## silanol-terminated SiO2(101) in the α-cristobalite structure, α_OH = 4.9 OH/nm² (single silanols only), reaction O-H* + BCl3 → O-BCl2* + HCl (first ligand exchange), periodic surface cell, 1.63 nm²
RPBE//r²SCAN+rVV10 results
remark: not checked against measurements
adsorption energy before reaction (negative if bound): 0.15 eV
reaction energy from separated reactants to separated products, best site found: -0.24 eV

## H-covered Si(001)-2×1, reaction Ge2H6(g) + H* → GeH3* + GeH4(g) (exchange with a surface group; the molecule's Ge atom gives one of its own H atoms to the leaving group, and takes the surface's) at a surface Si atom, periodic surface cell, 2.36 nm²
ωB97M-V//r²SCAN+rVV10 with a CCSD(T) cluster correction results
remark: not checked against measurements
adsorption energy before reaction (negative if bound): -0.47 eV
reaction energy with both reactants and products at infinite separation: -0.18 eV
reaction energy ΔE, separated reactants → adsorbed products (before desorption): -0.39 eV
desorption energy of the gaseous product: 0.21 eV